Simulation summary

bare monoclinic HfO2(-111), reaction Hf(NMe2)4 → Hf(NMe2)3* + NMe2* (dissociative adsorption), 1.31 nm² cell; r2SCAN+rVV10 (remark: other bonds change too); Hf-O bond length of the newly formed bond in the product: 2.12 Å; N-Hf bond length of the newly formed bond in the product: 2.07 Å
cubic boron nitride in F4̄3m, substitutional Zn on the B site, charge +1, 2 unpaired electrons, no free-carrier scattering, 1e20 defects/cm³; r2SCAN + T-matrix and Boltzmann transport (remark: this method missed its lab check on dopants that give free carriers; leaves out scattering by the defect's spin or reorientation; rough, as its spin state depends on the k-points; sensitive to a small gap between the defect's levels); average phonon-defect scattering rate at 3 THz due to the mass difference only: 0.52 ns⁻¹; average phonon-defect scattering rate at 4 THz due to the mass difference only: 2.1 ns⁻¹; average phonon-defect scattering rate at 6 THz due to the mass difference only: 22 ns⁻¹; average phonon-defect scattering rate at 8 THz due to the mass difference only: 280 ns⁻¹; average phonon-defect scattering rate at 12 THz due to the mass difference only: 120 ns⁻¹; average phonon-defect scattering rate at 16 THz due to the mass difference only: 65 ns⁻¹
amorphous In-Ga-Zn-O (In:Ga:Zn = 10:1:1), O atom (bonded to 3 In; to 4 In without the defect; 3.59 Å from the defect) at an O vacancy (charge 0; the missing O was bonded to 3 In; nearest metals In at 1.3 Å, In at 1.9 Å, In at 2.5 Å, In at 3.6 Å and In at 3.6 Å); HSE06 on r2SCAN geometries (remark: such values missed their lab check; a learned potential made the glass; includes a lasting rearrangement of the glass); ¹⁷O quadrupole coupling C_Q (eQV_zz/h): 4.96 MHz
Ge4Se3S in P-1, #2, Hf-for-Ge substitution (HfGe), at the 2i position of the ordered alloy, a site surrounded by 1 S and 2 Se atoms at 2.53 Å on average; HSE06 (remark: a lower state may be missing; a further charge may be stable); highest stable charge q: 2 e; lowest stable charge state q: 0.00 e
O_i defect in amorphous In-Ga-Zn oxide, cation ratio In:Ga:Zn = 1:1:2, peroxide dumbbell when relaxed at charge 0, O–Zn 1.96 Å and O–In 2.16 Å at one end, O–Zn 2.00/2.25 Å at the other; HISS (remark: a learned potential made the glass; not checked against measurements, and a related check on crystals missed; a single hole may be bound too weakly; one site in one model); (−1/0) charge transition level below the CBM: 0.61 eV; (−2/−1) charge transition level below the CBM: 1.89 eV; (−1/0) charge transition level above the VBM: 2.86 eV; (−2/−1) charge transition level above the VBM: 1.58 eV
layered hexagonal Al0.83Sc0.17N alloyed with Y (8.33% of the cation sublattice), flat layers imposed, zero pressure, one Al36Sc8Y4N48 SQS; HSE06 on r2SCAN+rVV10 geometries (remark: not checked against measurements); relative energy with respect to the wurtzite phase: 148.6 meV per formula unit
pristine RuAl (110) facet, surface Ru atom (bonded to 6 Al and 4 Ru, and to C and Pt of the adsorbate; 0.2 Å above the adsorbate-free surface's top heavy atom) beside reacted Pt(MeCp)Me3 (split into C8H12Pt (on Al and Ru), CH3 (on Al and Ru) and H (on Ru)), adsorption density 1.00 nm⁻²; PBEsol ΔSCF on r2SCAN+rVV10 geometries (remark: its lab check passed, but had no case like this; other products may be lower); EB(Ru 3d5/2) − EB(substrate Ru 3d5/2): 0.31 eV
nitrogen-on-oxygen substitutional defect in InGaZnO4 (amorphous), on O site, pre-defect bond distances 1.97 Å to Zn and 2.06/2.20/2.21 Å to In, EC − EF = 0, w.r.t. ½N2 and ½O2; r²SCAN (remark: a learned potential made the glass; not checked against measurements, and a related check on crystals missed; one site in one model); defect formation energy, q = -1: 4.06 eV
polar orthorhombic (Pca21) Hf0.5Zr0.5O2 with Si on 6.25% of the cation sites, (001)-oriented film at -3% epitaxial strain, biaxial, one Hf15Zr15Si2O64 special quasirandom structure, uniform switching through the Pbcm phase, oxygen ions passing through the cation planes; PBEsol (remark: the same calculation in r2SCAN+rVV10 missed its lab check; real films switch at far lower fields); homogeneous-switching coercive field from the path's steepest slope, forward: 24.0 MV/cm; intrinsic Ec from the steepest slope of the path (backward): 18.7 MV/cm
the aqueous conversion of [CoF6]³⁻ (octahedral, singlet) to [CoF6]³⁻ (octahedral, quintet); ωB97M-V/SMD//B3LYP-D4 with 12 explicit outer waters and a learned potential's vibrations (remark: not checked against measurements; unsure by about 10 kJ/mol; a species may have a lower form); standard ΔG at 25 °C: 8.0 kJ mol⁻¹
amorphous Al2O3 film surface with an areal OH density of 7.2/nm², reaction [C2H3O2]* + MoO2Br2 → Br* + [C2H3O2]MoO2Br* at a full inhibitor layer of acetic acid (bound by AcOH + OH* → C2H3O2* + H2O; 5.4 per nm²), supercell area 1.11 nm², p_gas = 10 Pa; transition-state theory on rev-vdW-DF2//r2SCAN+rVV10 (remark: not checked against measurements; from a constrained structure, not a true saddle; one patch of a glass that a learned potential made; the reference layer relaxed to a lower form; the slab has a lower form; with estimated vibrations); log10 of the surface reaction rate constant relative to the adsorbed state, k in s⁻¹, T = 400 °C: 2.6
the reaction SiCl3N(C(CH3)(NCH3))(CH3)* → Me-amd* + SiCl3* on Co/Si-terminated CoSi(100), Me-amd: N,N'-dimethylacetamidinate; harmonic transition-state theory on RPBE//rev-vdW-DF2 (remark: DFT didn't follow the whole path); log10(k_rev/s⁻¹) at 300 °C, per site at unit coverages: -8.1; common logarithm of the reaction probability per molecule striking the surface from the gas at 300 °C: -16.7
clean Cu(111) surface, reaction CoCp2 → C10H9Co* + H* (by C-H scission; CoCp2 = bis(cyclopentadienyl)cobalt), supercell area 0.88 nm², p_gas = 10 Pa; transition-state theory on rev-vdW-DF2//r2SCAN+rVV10 (remark: this method missed its lab check on sticking probabilities; assumes that the H is carried off); log10 of net reaction events per site per second at 150 °C, disregarding competing reactions: -0.6; log10 of net reaction events per site per second at 250 °C, disregarding competing reactions: -0.7; log10 of net reaction events per site per second at 350 °C, disregarding competing reactions: -0.8; log10 of net reaction events per site per second at 450 °C, disregarding competing reactions: -0.8
I-precovered Ir(111) (2.9 I per nm²) with adsorbed IrF, 1.03 nm² surface supercell; RPBE//rev-vdW-DF2 (remark: the same calculation in rev-vdW-DF2 missed its lab check on clean surfaces); formation energy w.r.t. Ir(s) + HF(g) + H2(g): 0.83 eV; adsorption energy relative to that on the clean surface (positive = destabilized): 0.13 eV
the gas-phase reaction Y(OiPr)3 → Y(OH)(OiPr)2 + propene; PBE0-D3(BJ) (remark: not checked against measurements); ΔrH(298 K): 72.8 kJ mol⁻¹; ΔS of reaction at T = 298 K and p = 1 bar: 171 J/(mol K)
reaction Sc(C2H5)Cp2* → Sc(C2H4)Cp2* + H* on Al/Sc-terminated Al3Sc(111); harmonic transition-state theory on RPBE//rev-vdW-DF2; log10 of the forward rate constant in s⁻¹ at 200 °C: 9.2; log10 of the forward rate constant in s⁻¹ at 300 °C: 10.1; log10 of the forward rate constant in s⁻¹ at 400 °C: 10.7; log10(k_rev/s⁻¹) at 300 °C, per site at unit coverages: 3.9